First-principles data

intermetallic V$_4$CoRh$_5$Pt$_2$ (space group C2/m) | MACE-MPA-0 (machine-learned potential) | aggregate shear-wave velocity V$_S$: 3.082 km/s | Debye temperature from elastic constants: 426.4 K
CoAl$_2$TeO$_8$ (space group Cmmm), neutral Co antisite on the Al site (Co$_\text{Al}$), 24-atom host supercell, chemical potentials taken from the elemental phases | DFT (PBEsol) | E$_{form}$: 5.0 eV